{"formula": "ordered CdTe₀.₂S₀.₈", "sg": "I4̄, tetragonal", "case": "(312) slab", "xc": "r2SCAN+rVV10", "surface energy [J/m2]": 0.52}
{"formula": "intermetallic Ti₂ZnIn", "sg": "P4/mmm, tetragonal", "case": "(111) slab", "xc": "GGA-PBEsol", "surface energy [J/m2]": 1.65}